crystal, symmetry, method, cell volume per atom [A^3/atom]
Rb2MnVCl6, Fm-3m, r²SCAN+U, 25.5
SiB3, P2/m, DFT-r2SCAN, 10.2